Calculated properties

r2SCAN meta-GGA predicts that CuHo3GeS7 (P6_3, hexagonal) has an electronic part of the relative permittivity (εel) of 7.12, an ionic contribution to the dielectric constant of 7.85, an index of refraction of 2.67, a birefringence Δn of 0.034, a normal-incidence reflectivity from ε∞ of 0.207 and an electronic part of the polarisability (αel) of 38.7 Å³ per formula unit.